{"compound": "bare tetragonal W2N(001), of the β-Mo2N type", "system": "tetrakis(dimethylamido)hafnium adsorbed, 1.46 nm² cell", "method": "r2SCAN+rVV10", "remark": "the slab has a lower form", "d(N_ads–W_surf), shortest [Å]": 2.17, "d(Hf_ads–W_surf), shortest [Å]": 3.19, "maximum relative elongation of the molecule's Hf–N bonds on adsorption [%]": 14, "Bader net charge of the adsorbate [e]": -0.41}